Crystal	System	Functional	Remark	a-axis Born effective charge averaged over the In atoms [e]	avg. In Born effective charge (BEC, bb component) [e]	Average c-axis Born charge of indium [e]	a-axis Born effective charge averaged over the O atoms [e]	avg. O Born effective charge (BEC, bb component) [e]	Average c-axis Born charge of oxygen [e]
anatase TiO2 with 1 In for Ti and 1 V for Ti in 16 formula units	lowest arrangement found, stress-free, space group P1, the ideal anatase cell's axes a ≤ b	PBEsol on r2SCAN+rVV10 geometries	not checked against measurements	3.84	3.72	3.95	-3.13	-3.05	-2.76